1. C2HfN3Zr4 in Cm, no. 8, point defect B_C (next to 3 Hf and 3 Zr), sublattice concentration 1/6: r2SCAN meta-GGA DOS within ~0.4 eV of E_F 0.247 states/eV per atom
2. Co2Zr in Fd-3m, no. 227, point defect Sc_Zr, sublattice concentration 1/8: DFT (PBE) DOS within ~0.4 eV of E_F 1.192 states/eV per atom
3. body-centered tetragonal In: r²SCAN+rVV10 DOS within ~0.4 eV of E_F 0.430 states/eV per atom
4. CuInO6Sn2 in R3, no. 146, neutral point defect V_In, 40-atom host supercell: r2SCAN meta-GGA DOS within ~0.4 eV of E_F 0.329 states/eV per atom
5. CdSn2Te3 in P-3m1, no. 164, neutral point defect Te_Cd, 24-atom host supercell: DFT (PBEsol) (remark: doubtful) DOS within ~0.4 eV of E_F 0.331 states/eV per atom
6. niggliite (PtSn), neutral point defect V_Sn, 32-atom host supercell: TPSS DOS within ~0.4 eV of E_F 0.386 states/eV per atom
7. orthorhombic PdS2, point defect Cl_S, sublattice concentration 1/16: r2SCAN meta-GGA DOS within ~0.4 eV of E_F 0.219 states/eV per atom
8. pyrite-type CuS2: WC DOS within ~0.4 eV of E_F 0.509 states/eV per atom
9. Al4IrRh in I4/mmm, no. 139, point defect Li_Rh, sublattice concentration 1/4: PBE+rVV10L DOS within ~0.4 eV of E_F 0.392 states/eV per atom
10. ordered Pt2Ge0.5Si0.5 in C2/m, no. 12, point defect Zn_Si, sublattice concentration 1/4: r2SCAN meta-GGA (remark: doubtful) DOS within ~0.4 eV of E_F 0.302 states/eV per atom
11. CoPd in R-3m, no. 166: DFT (PBEsol) DOS within ~0.4 eV of E_F 1.170 states/eV per atom, spin polarization near the Fermi level -70.94 %, highest spin magnetic moment among all atomic sites 1.868 μ_B [experiment: CoPd (phase not stated): ordered moment 2 μB (for Co, neutron diffraction)]
12. Ag3O4 in P21/c, no. 14, neutral point defect O_i, 28-atom host supercell: DFT (PBE) DOS within ~0.4 eV of E_F 0.369 states/eV per atom